{"formula": "NH₂/NH-terminated amorphous Si₃N₄ (4.3 NH₂/nm², 4.3 NH/nm²)", "case": "MoCl5 adsorbed on a full inhibitor layer of acetylacetone (enol) (bound by Hacac + NH2* → C5H7O2* + NH3; 3.4 per nm²), less one molecule per cell,, 1.16 nm² periodic slab model", "xc": "rev-vdW-DF2//r²SCAN+rVV10", "remark": "not checked against measurements; one patch of a glass that a learned potential made; the slab has a lower form", "molecular adsorption energy (negative if bound) [eV]": -1.37}